Calculated properties

| crystal | symmetry | system | method | density of states within about 0.4 eV of the Fermi level [states/eV per atom] |
|---|---|---|---|---|
| niobium monosulfide | No. 156 | Mo-on-Nb substitution, substitution level 1/18 | HSE06 | 0.482 |
| Co7 Ge6 Hf4 | No. 229 | Ni-on-Co substitution (6-fold site), doped with 14.3% nickel | LDA | 0.581 |